Calculated properties

We ran r²SCAN on the Cᵢ defect in ordered Ge₀.₂₅Si₀.₇₅ [P4̄m2] (ordered alloy) and found that its nearest-neighbour C–Si distance, charge state +1 is 1.78 Å, its nearest-neighbour C–Si distance, charge state 0 is 1.75 Å and its nearest-neighbour C–Si distance, charge state -1 is 1.77 Å.